Calculated properties

At the DFT (r2SCAN) level, an interstitial Co solute atom in hydrogenated amorphous silicon carbonitride SiCN:H (21% H) (charge 0 e, most stable site in each amorphous cell, cell-averaged) (remark: the glass is a bond-switching model; the guest binds to a flaw of the glass in some cells) shows a q_Bader(Co) of 0.24 e and a spin moment of the whole cell (N↑ − N↓) of 1 Bohr magnetons.
According to hybrid DFT (HSE06), a Fe-on-La substitution (Fe_La) in hexagonal La₂O₃ (M_tot = 7 μ_B at q = +2, M_tot = 6 μ_B at q = +1) (remark: one vibration describes it poorly; from an extrapolated curve; such values missed their lab check) has a Huang–Rhys factor in charge state +2, starting from the geometry of charge state +1 of 52.
According to r2SCAN ΔSCF on HSE06 geometries, an N atom (bonded to 2 Si at 1.73 to 1.75 Å and 1 Ga at 1.94 Å; 0.0 Å from the defect's centre; 1.2 Å into the amorphous Si3N4 from the interface at the Ga face (0001) of GaN) at an N dangling bond (backed by two Si and one Ga) (charge -1; 1.2 Å into the amorphous Si3N4 from the interface at the Ga face (0001) of GaN) in a stack of slab of GaN with Si₃N₄-covered polar faces (remark: atoms' shifts narrowly missed their lab check; one small model of the interface) has a N 1s binding energy shift with respect to the same atom without the defect of -2.51 eV.
At the RPBE//rev-vdW-DF2 level, cleavage of SiH₃N(CH₃)₂* into SiH₂N(CH₃)₂* and H* on CsCl-structured RuSi(110) with Ru/Si termination and 14.4 preadsorbed Si per nm² (simulation cell of 0.97 nm² in the surface plane) (remark: the surface itself rearranges) shows a transition-state level on the energy profile, with the gas-phase reactant as zero of 1.02 eV.
According to HISS, the O-O pair (Oᵢ–O_N) in beta-Si₃N₄ (N site in a shell of 3 Si, mean radius 1.74 Å, charge states -2 and -3 with net moments of 1 μB and 0 μB respectively) (remark: one charge is never the lowest (negative U); this method missed its lab check) has a (−3/−2) level relative to the valence band maximum of 5.27 eV and a (−3/−2) level's depth below the conduction band minimum of 1.35 eV.
According to PBEsol on HSE06 geometries, B on Si's site next to interstitial F in 4H-SiC (P63mc) (4H polytype, charge -1, spin 1/2, on the quasi-cubic site of Si, about C1 symmetry, nucleus: C with 4 Si at 1.83 to 1.90 Å, 2.57 Å from the atom with the most spin) (remark: this charge is never the stable one) has an A_iso(¹³C) of 32.4 MHz, a ¹³C anisotropic hyperfine parameter b (A∥ = a + 2b) of 3.76 MHz and a net spin within the atom's Voronoi cell of 0.039 electrons.
At the hybrid DFT (HSE06) level, C on Si's site with added H near the interface of HfO2 on Si(001) (3.2 Å into the Si from interface 1, the upper (001) face of Si against HfO2) (remark: one site in one model) shows a spin-only total magnetic moment of the supercell, charge state -1 of 0.00 Bohr magnetons.
According to LAK on r2SCAN geometries, an O atom (neighbours Ga at 1.86 Å (which has 4 O), In at 2.11 Å (5 O), In at 2.11 Å (5 O); 2.7 Å from the defect) at an O vacancy holding two H (charge 0; as two H on metals; the missing O was bonded to 2 In, 1 Ga and 1 Zn; nearest metals In at 2.0 Å, Ga at 2.3 Å, Zn at 2.6 Å, In at 2.6 Å and Zn at 3.5 Å) in InGaZnO₄ in a low-density amorphous state at 4.75 g/cm³ (remark: such values missed their lab check; a learned potential made the glass; includes a lasting rearrangement of the glass) has a ¹⁷O NMR quadrupolar coupling parameter C_Q of 4.98 MHz and an asymmetry parameter of the nuclear quadrupole interaction of 0.57.
According to hybrid DFT (HSE06), the vacancy-Y pair (V_N–Y_Al) in 2H-AlN (charge +2, spin 1/2, about Cs symmetry, nucleus: Y with 4 N at 2.14 to 2.83 Å, part of the defect, 3.16 Å from the atom with the most spin) (remark: the isotropic part lacks core polarization) has a smallest-magnitude principal component of A(⁸⁹Y) of -81.8 MHz, an yttrium-89 principal hyperfine coupling of intermediate magnitude of -82.5 MHz and a largest-magnitude principal value of the ⁸⁹Y hyperfine tensor of -119 MHz.
According to rev-vdW-DF2//r2SCAN+rVV10, the etch step (*O)2SiF2 + HF(g) + NH3(g) → (*O)SiF3 + *OH + NH3(g) (HF breaking the Si-O back bond, with NH3 as the proton's relay) on α-quartz SiO2(0001) with 9.7 geminal silanols per nm² (1.44 nm² cell) (remark: not checked against measurements; a better way to the gas may need less) has a desorption energy (E_des) of the gas-phase product of 0.56 eV.
At the HSE06 on r2SCAN geometries level, a Zn atom (bonded to 4 O at 1.92 to 2.00 Å) in amorphous In-Zn oxide (In:Zn = 1:3) (defect-free, quenched sample 6) (remark: such values missed their lab check; a learned potential made the glass) shows a nuclear quadrupole coupling constant C_Q of ⁶⁷Zn of -16.8 MHz.
According to B3LYP-D4/C-PCM with no outer waters, the aqueous species Ru(C₂H₈N₂)(OH)(H₂O)₃⁺ (octahedral, singlet, ligand bound by 2 amine N; ligand, in any protonation state: ethylenediamine) has a Ru-N(amino) bond length of 2.099 angstrom, a ruthenium–hydroxide bond length of 2.079 angstrom, a shortest Ru–OH2 bond length of 2.210 angstrom and a longest Ru–O(aqua) distance of 2.221 angstrom.
According to r2SCAN+rVV10//rev-vdW-DF2, the reaction Ru(C6H6)(chd)* → Ru(C6H6)* + chd* on Al-terminated RuAl(100) precovered with 1.2 chd per nm² (1.61 nm² cell, chd: 1,3-cyclohexadiene) (remark: the same calculation in rev-vdW-DF2 missed its lab check on clean surfaces' barriers; no saddle, and the path may rise further) has an E_max(proposed path) − E(adsorbed reactant) of 3.64 eV and an apparent activation energy along the proposed path, relative to the reactant in the gas phase of 2.80 eV.
According to r2SCAN ΔSCF, a Ga atom (neighbours O at 1.83, 1.84, 1.85 and 1.90 Å; nearest metal Zn at 2.73 Å; 3.41 Å from the defect) at interstitial H (charge +1; as a hydroxyl; nearest metals Zn at 2.5 Å, Zn at 2.5 Å, Zn at 2.6 Å, Zn at 2.8 Å and Zn at 2.9 Å) in amorphous Ga-Zn-O with Ga:Zn = 1:5 (remark: not checked against measurements; a learned potential made the glass; includes a lasting rearrangement of the glass; without the cell's charged background, about 0.2 eV higher per unit of positive charge) has a Ga 2p core-level shift (CLS) from the mean Ga binding energy in the pristine film of 0.54 eV.
At the DFT (r2SCAN) level, the recoil ejection of CuCl from the surface of initially bare Cu(111), then modified (added Cl: 9.1 per nm²) (kick along the outward normal to the group CuCl as a whole with ligands that it shared with its neighbours, which has 9 Cu-Cu, 2 Cu-Cl and 2 Cl-Cu bonds to the surface and whose Cu lies 1.60 Å below the highest atom, 0.66 nm² cell at 0 K) (remark: this method missed its lab check on differences between elements' cohesive energies) shows an energy required to fully detach neutral CuCl without re-optimisation of either fragment of 4.20 eV.
At the DFT (r2SCAN) level, B1-phase AlN with Li occupying 2.08% and Si occupying 4.17% of cation sites (zero stress, one Al₄₅Si₂LiN₄₈ special quasirandom structure (SQS)) (remark: the same calculation in HSE06 missed its lab check) shows a calculated band gap (counting any defect levels) of 4.78 eV.
At the r2SCAN on HSE06 geometries level, a Pt-on-Ti substitution (Pt_Ti) in rutile (TiO₂) (charge -1, spin 1/2, about D2h symmetry, nucleus: O with 3 Ti at 1.95 Å, 4.55 Å from the atom with the most spin, mean of 2 alike) (remark: in a test radical the isotropic part was over 25% off the all-electron value) shows an a_iso(¹⁷O) of -1.77 MHz and a ¹⁷O anisotropic hfi parameter (A∥ − a)/2 of -1.20 MHz.
According to HSE06 ΔSCF on r2SCAN+rVV10 geometries, an O atom (in ClMoO2; bonded to Mo, and to In of the surface; one of 2 alike) of the adsorbed product of the step MoO2Cl2 → MoO2Cl* + Cl* on bare InAs(110) surface (areal coverage of 0.64 per square nanometer) (remark: not checked against measurements; the product may have lower forms; less sure, as electrons probably drifted into a level that the hole pulls down) has an O 1s core-electron binding energy shift (ΔCEBE) relative to O bound to Mo in an isolated MoO₂Cl₂ molecule of -2.67 eV.
At the r2SCAN+rVV10 level, P (Cmce, #64) (black-P-type (axes a < c < b), uniaxial tensile stress along [010]) (remark: on a k-mesh that may miss the band edges; past the first instability in r2SCAN+rVV10) shows a calculated band gap at 7.5% tensile strain of 0.15 eV, a calculated band gap at 10% tensile strain of 0.21 eV, a calculated band gap at 12.5% tensile strain of 0.28 eV and a calculated band gap at 15% tensile strain of 0.34 eV.
According to DFT (PBEsol), La-doped polar orthorhombic HfO₂ (Pca2₁) with La on 6.25% of cation sites and charge-compensating vacancies on 1.56% of O sites (epitaxially strained to the (001) plane of the polar phase at -1% biaxial strain, in its own lowest-energy orientation, single Hf₃₀La₂O₆₃ SQS) (remark: not checked against measurements) has a shortest pseudocubic lattice parameter of 4.993 angstrom, an intermediate edge length of the pseudocubic cell of 5.123 angstrom and a length of the longest pseudocubic cell edge of 5.206 angstrom.
According to B3LYP-D4/C-PCM, the aqueous cleavage of the Zn-O bond of Zn(OH)(H2O)2-OZn(OH)(H2O)2 (a cluster model of an oxide of In, Ga, Zn or Sn, such as IGZO or ITO) by HO2⁻ (keeping its O-O bond) (1 M etchant, 3 more waters treated explicitly, bond from the metal to the incoming group forms first) (remark: this method missed its lab check; the metal has fewer neighbors than in many solids, so may react far more easily than its film; the metal may hold too few waters; ωB97M-V's barriers on metals are below measured ones; forms with a further bridge, which can be much lower, were left out) has a free energy rise between the two structures that determine the ωB97M-V barrier (25 °C) of 29.7 kJ mol⁻¹.
According to DFT (r2SCAN), cubic BN (F-43m) with a 6.25% Se fraction on the N sublattice (5.3×10²¹ cm⁻³) (periodic dopants in the neutral charge state, lattice vectors of the r2SCAN-relaxed undoped host, spin-orbit effects omitted) (remark: not checked against measurements) has an E(lowest split CBM level, doped) − E_CBM(undoped) of -0.888 eV, a spectral weight of the lowest level of the split conduction band edge of 31 %, an energy of the second-lowest split conduction-band-edge level in the doped crystal relative to the undoped edge of -0.154 eV and a spectral weight carried by the second-lowest level arising from the conduction-band-edge splitting of 66 %.
At the rev-vdW-DF2 level, MoOI₂(a) → MoI₂(a) + O(a) on the Si-terminated (110) face of Mo₅Si₃ (remark: the saddle has no imaginary mode on a rigid slab) shows a breaking Mo-O bond distance at the TS of 2.88 angstrom, a q_Bader(ads) at the TS of -1.15 e and a ΔZPE‡ (forward) of -0.02 eV.
According to collision theory for hard spheres 5 Å across, the gas-phase abstraction Sn(CH3)4 + F → Sn(CH2)(CH3)3 + HF (remark: not checked against measurements; no saddle was found, and the real rate may be far lower) has a log10 of an upper limit on the rate constant (cm³ molecule⁻¹ s⁻¹) at 100 °C in the high-pressure limit of -9.3, a log10 of an upper limit on the rate constant (cm³ molecule⁻¹ s⁻¹) at 200 °C in the high-pressure limit of -9.2, a log10 of an upper limit on the rate constant (cm³ molecule⁻¹ s⁻¹) at 300 °C in the high-pressure limit of -9.2 and a log10 of an upper limit on the rate constant (cm³ molecule⁻¹ s⁻¹) at 400 °C in the high-pressure limit of -9.1.
At the optB88-vdW on rev-vdW-DF2 geometries level, an ordered monolayer of the phosphonic acid C8H19O3P (R-PO(OH)2 → RPO3* + H2, R = octyl) on clean Al(111) (areal density 4.84 nm⁻², 1-molecule supercell) (remark: not checked against measurements; a thicker slab binds a little more weakly; the molecules pull a cation off the surface, and may etch it) shows a SAM formation energy per molecule vs the unfunctionalized surface and gas-phase precursor (negative if exothermic) of -5.19 eV.
According to DFT (r2SCAN), a Zn atom (bonded to 3 O; to 4 O without the defect; 1.82 Å from the defect) at an O vacancy holding one H (charge -1; as H on metal; the missing O was bonded to 2 In and 1 Zn; nearest metals In at 1.7 Å, Zn at 1.8 Å, In at 2.6 Å, Zn at 2.8 Å and In at 3.0 Å) in amorphous In-Zn oxide (In:Zn = 1:5) (remark: not checked against measurements; a learned potential made the glass; it may ionize in a larger cell; metals trap two of the electrons, and in HSE06 such forms are almost never as stable as charge +1; without the cell's charged background, about 0.2 eV higher per unit of positive charge; with the core hole its sign may differ) has a Zn 1s BE shift (initial state only) vs. mean Zn BE of the defect-free film of 0.52 eV and a change in the atom's initial-state Zn 1s binding energy on introducing the defect of 0.69 eV.
According to rev-vdW-DF2 on r2SCAN+rVV10 geometries, one Cd atom on free-standing pristine monolayer 1T-PtS2 (remark: the same calculation in r2SCAN+rVV10 missed its lab check; may not be converged) has an E_ads at the most favorable site, referenced to the isolated atom, positive for binding of 0.11 eV.
According to transition-state theory with Eckart tunneling on PBE0-D3(BJ)//ωB97X-D3(BJ), the gas-phase formation of Hf(NH₂)₄ and CH₃OH from Hf(CH₃O)(NH₂)₃ and NH₃ by protonolysis (remark: the same calculation in ωB97M-V missed its lab check on rates) has a common logarithm of the high-pressure limiting rate coefficient in cm³ molecule⁻¹ s⁻¹ at 100 °C of -19.4, a common logarithm of the high-pressure limiting rate coefficient in cm³ molecule⁻¹ s⁻¹ at 200 °C of -17.8, a common logarithm of the high-pressure limiting rate coefficient in cm³ molecule⁻¹ s⁻¹ at 300 °C of -17.0 and a common logarithm of the high-pressure limiting rate coefficient in cm³ molecule⁻¹ s⁻¹ at 400 °C of -16.3.
According to r2SCAN+rVV10, BCl₃ adsorbed on Co(0001) precovered with 1 ML H in fcc hollows (associative (non-dissociative) adsorption at 1.19 nm⁻²) has a q_ads (Bader, net) of -0.01 e, an adsorption-induced work function change of -0.05 eV and an absolute net spin population of the adsorbate from Hirshfeld analysis of 0.00 Bohr magnetons.
According to harmonic transition-state theory on RPBE//rev-vdW-DF2, the reaction CH3CH(CH3)OH* → CH3CH(CH3)O* + H* on Mo(110) precovered with 5.3 Br per nm² (1.12 nm² cell) (remark: any barrier to entering the layer is left out; may be too fast, as any rise to the separated fragments isn't counted) has a log10 of the unblocked reaction probability per gas-surface encounter at 300 °C (no blocking by the layer) of -10.2.
At the DD-PBE0 on HSE06 geometries level, the Nb-Cl pair (Nb_Zr–Cl_O) in monoclinic ZrO₂ (charge 0, spin 1, on the O site with 3 Zr at a mean 2.09 Å, about C1 symmetry, nucleus: Zr with 6 O at 2.04 to 2.26 Å and 1 Cl at 2.62 Å, 3.6 Å from the atom with the most spin) (remark: hardly checked against measurements for such a metal; the isotropic part lacks core polarization) shows a ⁹¹Zr anisotropic hyperfine coupling constant b (A∥ = a + 2b) of -0.45 MHz.
According to PBEsol on HSE06 geometries, the Fe-F pair (Fe_Ga–F_N) in wurtzite GaN (P6₃mc, #186) (charge +2, spin 5/2, about Cs symmetry, nucleus: Ga with 4 N at 1.94 to 1.95 Å, 3.23 Å from the atom with the most spin) has a CQ(⁶⁹Ga) of -6.30 MHz and a net spin within the atom's Voronoi cell of 0.019 electrons.